Crystal & Symmetry & System & Method & Remark & Result \\
\hline
MoReS4 & Pc & sheet, 2 layers & optB88-vdW & - & cleavage energy 0.50 J/m2 \\
BaNiO5Yb2 & - & (100) film, ≈7-Å-thick layer & DFT-PBEsol & doubtful: the cells may be in different spin or electronic states, so their differences needn't come from the stated change & density of states within about 0.2 eV of the Fermi level 1.818 states/eV per atom; spin polarisation near the Fermi level -98.20 %; largest spin moment on one atom 0.876 μB \\
Ge2Mn6P & P-62m & - & HSEsol & - & calculated band gap 0.00 eV \\
Heusler Pd2ScSn & - & (110) face, 6.9-Å-thick slab & DFT-r2SCAN & - & work function 3.99 eV \\